First-principles data

- BaHfN2 (001)/LiF (100) heterojunction: r2SCAN+rVV10 with HSE06 band edges valence band offset Ev(BaHfN2) − Ev(LiF) 6.02 eV, conduction band offset Ec(BaHfN2) − Ec(LiF) -3.69 eV
- Pt3Rh gate on amorphous HfO2: r2SCAN (remark: a learned potential made the glass) work function Φ of the detached electrode 5.21 eV, unrelaxed W_sep 1.62 J m⁻²
- YF3 (010) with an Au (111) overlayer: r2SCAN+rVV10 closest atomic contact across the interface 2.68 Å, interfacial dipole shift 0.403 eV
- Cmcm ZrSi2(010) on Pnma Ni2Ge(100): r2SCAN+rVV10 work of separation W_sep 3.95 J m⁻², closest atomic contact across the interface 2.26 Å, work function of ZrSi2 minus that of Ni2Ge -1.39 eV